{"compound": "tetragonal RbZnIn₂P₃", "space_group": "P4₂/mmc", "system": "element: Rb", "method": "harmonic phonons (PBEsol, with r2SCAN's Born charges)", "single-axis r.m.s. vibration amplitude of rubidium at 0 K calculated with the PBEsol functional [Å]": 0.0782, "single-axis r.m.s. vibration amplitude of rubidium at 298 K calculated with the PBEsol functional [Å]": 0.300}